Simulation summary

Task: estimate the MACE-MPA-0 (machine-learned potential) result for neutral V(Zr) (site 1 of 2) in Lu4Zr3O12 [P-1] (supercell size: 38 atoms, reference: pure elements).
Answer: formation energy E_f 15.25 eV

Task: estimate the BEEF-vdW result for neutral V(C) (site 1 of 3) in HfZr4C5 [C2/m] (supercell size: 30 atoms, reference: pure elements) (remark: doubtful: it includes the strain energy of another functional's geometry).
Answer: formation energy E_f 0.93 eV

Task: estimate the DFT (PBEsol) result for MgLaSn [P4/nmm].
Answer: density of states within about 0.2 eV of the Fermi energy 0.875 states/eV per atom, modulus of rigidity (Hill average) 29.30 GPa, Young's modulus (Voigt–Reuss–Hill average) 74.78 GPa, c11 99.08 GPa, c12 33.73 GPa and c13 39.58 GPa

Q: What does DFT (PBEsol) give for the (100) surface of MnPt5 [Cmmm] (7.7 Å film)?
A: The surface formation energy is 2.33 J/m2.

Task: estimate the DFT (PBEsol) result for neutral V(Ge) (9-fold site) in TiNbGe [P-62m] (27-site supercell).
Answer: density of states within about 0.4 eV of the Fermi energy 0.633 states/eV per atom

Q: What does BEEF-vdW give for a sheet of Ca2FeO3Br [P4/nmm] (1 layer) (remark: not the ground state)?
A: The density of states within about 0.2 eV of the Fermi energy is 0.355 states/eV per atom, the spin polarization near the Fermi level is -74.41 % and the largest single-site spin moment (m_max) is 3.514 Bohr magnetons.

Q: What does r2SCAN meta-GGA give for neutral Hg(Zn) (next to 2 S and 2 Se) in HgZn3SSe3 [P1] (supercell size: 32 atoms, reference: pure elements)?
A: The formation energy E_f is 1.41 eV.

Task: estimate the PET-OMAD-S (machine-learned potential) result for a neutral C vacancy (next to 3 Hf and 3 Ti) in Hf2WTiC4 [R3m] (32-atom cell, from the pure elements).
Answer: formation energy E_f 1.10 eV

Q: What does PET-OMat-S+D3(BJ) (machine-learned potential) give for neutral V(Se) (site 1 of 2) in dipotassium diselenide (KSe) [P-62m] (36-atom host supercell, K-rich regime)?
A: The formation energy E_f is -1.10 eV.

Q: What does r²SCAN+rVV10 give for Zn(Mn) in Rb2NaMnF6 [I4/mmm] (1 out of 4)?
A: The net spin magnetization integrated over the cell is 11 Bohr magnetons and the largest single-site spin moment (m_max) is 3.298 Bohr magnetons.

Q: What does mBEEF give for neutral V(La) in LaRh2GaGe [I4mm] (supercell size: 25 atoms, reference: pure elements) (remark: doubtful: it includes the strain energy of another functional's geometry)?
A: The formation energy E_f is 4.18 eV.

Q: What does HSE06 hybrid DFT give for a neutral Ir vacancy in SrIrZnGa [R3m] (32-atom cell, from the pure elements) (remark: doubtful: it includes the strain energy of another functional's geometry)?
A: The formation energy E_f is 1.40 eV.

Q: What does HSE06 hybrid DFT give for Sc3Ga [Pm-3m]?
A: The density of states within about 0.2 eV of the Fermi energy is 1.290 states/eV per atom and the average Fermi velocity is 2.905 10⁵ m/s.

Task: estimate the DFT (PBEsol) result for Cr(Fe) in MnFe3 [P63/mmc] (1 out of 18) (remark: doubtful: the cells may be in different spin or electronic states, so their differences needn't come from the stated change).
Answer: density of states within about 0.4 eV of the Fermi energy 1.130 states/eV per atom, spin polarization near the Fermi level -4.47 %, net spin magnetization integrated over the cell 1.411 Bohr magnetons and largest single-site spin moment (m_max) 0.588 Bohr magnetons

Q: What does r²SCAN+SOC give for Mg substituting for In (6-fold site) in Pt2In3 [P-3m1] (1 in 18) (remark: doubtful: it includes the strain energy of another functional's geometry)?
A: The energy of substitution is -0.77 eV.

Q: What does DFT-LDA give for neutral V(W) in WPt2Ni2 [C2/m] (supercell size: 30 atoms, reference: pure elements) (remark: doubtful: it includes the strain energy of another functional's geometry)?
A: The formation energy E_f is 3.99 eV.